DFT results

monoclinic Sr<sub>2</sub>FeTaO<sub>6</sub> (space group P2<sub>1</sub>/c), O<sub>i</sub>
functional: r²SCAN+U
binding energy of one added O atom: -1.32 eV
volume that one added O atom takes up: 8.2 Å³
change of the cell's net moment with one O atom added: 0.00 μB
size of the change of volume on adding one O atom: 8.23 Å³

Ta3AlC (space group Cmcm), interstitial O
functional: r2SCAN
binding energy of one added O atom: 2.74 eV
volume that one added O atom takes up: 7.3 Å³
change of the cell's net moment with one O atom added: 0.00 μB